Computed values

With optB86b-vdW, we obtain for Cu₂CoSn (space group #225) a density of states within about 0.2 eV of the Fermi energy of 0.812 states/eV per atom, a Fermi velocity averaged over the Fermi surface of 3.745 10⁵ m/s, an electron spin polarization in an energy window around EF of -43.84 % and a max. atomic spin moment ms of 0.852 Bohr magnetons.
With WC, we obtain for RuIrGeSi (space group #4) a density of states within about 0.2 eV of the Fermi energy of 0.714 states/eV per atom.
With r2SCAN, we obtain for ZrTa₄C₅ (space group #166) a density of states within about 0.2 eV of the Fermi energy of 0.268 states/eV per atom.
Calculations on Ga₂PSb (space group #160) with PBEsol yield a density of states within about 0.2 eV of the Fermi energy of 0.051 states/eV per atom.
With PBE, we obtain for tetragonal MoO₂ a density of states within about 0.2 eV of the Fermi energy of 0.307 states/eV per atom and an electron spin polarization in an energy window around EF of 66.78 %.
With PBEsol, we obtain for Au a density of states within about 0.2 eV of the Fermi energy of 0.283 states/eV per atom and a Fermi velocity averaged over the Fermi surface of 13.38 10⁵ m/s.
Calculations on SnTiS2Te2 (space group Pm) with optB88-vdW yield a density of states within about 0.2 eV of the Fermi energy of 0.360 states/eV per atom.
With r2SCAN+rVV10, we obtain for Pd₂Ag (space group #63) (at 8 GPa) a density of states within about 0.2 eV of the Fermi energy of 0.751 states/eV per atom.
With SCAN, we obtain for Ti₃Ni₃GeSi₂ (space group #189) (at 12 GPa) a density of states within about 0.2 eV of the Fermi energy of 0.527 states/eV per atom.
With revPBE, we obtain for BiFeS₃ (space group #160) (at 2 GPa) a density of states within about 0.2 eV of the Fermi energy of 0.645 states/eV per atom, an electron spin polarization in an energy window around EF of -51.14 % and a max. atomic spin moment ms of 2.346 Bohr magnetons.
With PBE+D3(BJ), we obtain for In₄P₃Cl₃ (space group #2) (+2% biaxial strain in the (001) plane) a density of states within about 0.2 eV of the Fermi energy of 0.384 states/eV per atom, a strain energy of 3.695 meV per atom and a mean in-plane stress σ∥ (positive = tensile) of 1.241 GPa.
Calculations on IrNi₃Si₄ (space group #146) with PBEsol yield a density of states within about 0.2 eV of the Fermi energy of 0.267 states/eV per atom.